First-principles data

amorphous SiO2 film surface with an areal OH density of 4.1/nm², bis(diethylamino)silane adsorbed, 1.45 nm² cell, gas at 10 Pa / transition-state theory on optB88-vdW//r2SCAN+rVV10 (remark: not checked against measurements; one patch of a glass that a learned potential made; the reference surface relaxed to a lower form; the slab has a lower form) / log10 of the equilibrium fractional coverage by the intact molecule, ignoring reactions (250 °C) -2.1
clean tungsten (110) surface, tetrakis(dimethylamido)hafnium adsorbed on a full inhibitor layer of C6H6 (bound by C6H6 → C6H5* + ½ H2; 2.7 per nm²), less one molecule per cell,, 1.48 nm² cell, gas at 10 Pa / transition-state theory on r2SCAN+rVV10 (remark: not checked against measurements; with estimated vibrations) / log10 of the equilibrium fractional coverage by the intact molecule, ignoring reactions (250 °C) -6.2
amorphous HfO2 film surface with an areal OH density of 6.7/nm², H2O adsorbed on a full inhibitor layer of pyrrole (bound by pyrrole + OH* → C4H4N* + H2O; 3.3 per nm²), 1.19 nm² cell, gas at 10 Pa / transition-state theory on ωB97M-V//r2SCAN+rVV10 (remark: r2SCAN+rVV10 missed its lab check on layers' densities and losses; one patch of a glass that a learned potential made) / log10 of the equilibrium fractional coverage by the intact molecule, ignoring reactions (250 °C) -2.1
clean ruthenium (0001) surface, tricarbonyl(2,3-dimethylbutadiene)ruthenium adsorbed, 1.01 nm² cell, gas at 10 Pa / transition-state theory on rev-vdW-DF2//r2SCAN+rVV10 (remark: this method missed its lab check on desorption) / log10 of the equilibrium fractional coverage by the intact molecule, ignoring reactions (250 °C) 0.0
bare Co(0001), tricarbonyl(trimethylenemethane)ruthenium adsorbed on a full inhibitor layer of 3-hexyne (bound by hexyne → C6H9* + ½ H2; 3.4 per nm²), less one molecule per cell,, 1.47 nm² cell, gas at 10 Pa / transition-state theory on rev-vdW-DF2//r2SCAN+rVV10 (remark: not checked against measurements; the reference layer relaxed to a lower form; with estimated vibrations) / log10 of the equilibrium fractional coverage by the intact molecule, ignoring reactions (250 °C) -5.6
a-Si3N4 with 4.3 NH2/nm² and 4.3 NH/nm², MoCl5 adsorbed on a full inhibitor layer of 1,2-ethanedithiol (bound by ethanedithiol + NH2* → C2H5S2* + NH3; 3.4 per nm²), less one molecule per cell,, 1.16 nm² cell, gas at 10 Pa / transition-state theory on rev-vdW-DF2//r2SCAN+rVV10 (remark: not checked against measurements; one patch of a glass that a learned potential made; the reference layer relaxed to a lower form; the slab has a lower form; with estimated vibrations) / log10 of the equilibrium fractional coverage by the intact molecule, ignoring reactions (400 °C) -4.9
amorphous Al2O3 film surface with an areal OH density of 7.2/nm², H2 adsorbed on a full inhibitor layer of methanesulfonic acid (bound by MeSO3H + OH* → CH3SO3* + H2O; 3.6 per nm²), 1.11 nm² cell, gas at 10 Pa / transition-state theory on HSE06-D3(BJ)//r2SCAN+rVV10 (remark: r2SCAN+rVV10 missed its lab check on layers' densities and losses; one patch of a glass that a learned potential made; the reference surface relaxed to a lower form; the slab has a lower form) / log10 of the equilibrium fractional coverage by the intact molecule, ignoring reactions (250 °C) -7.6
pristine TiN(100), butyl(dimethylamino)dimethylsilane adsorbed, 1.16 nm² cell, gas at 10 Pa / transition-state theory on rev-vdW-DF2//r2SCAN+rVV10 (remark: not checked against measurements; crowded by its periodic images) / log10 of the equilibrium fractional coverage by the intact molecule, ignoring reactions (250 °C) -5.1